{"formula": "monoclinic CMo6N3Ti2", "sg": "C2, monoclinic", "case": "neutral V_{N} (next to 6 Mo), 36-atom simulation cell", "xc": "HSE06", "density of electronic states g(E) within roughly 0.4 eV on either side of the Fermi level [states/eV per atom]": 0.376}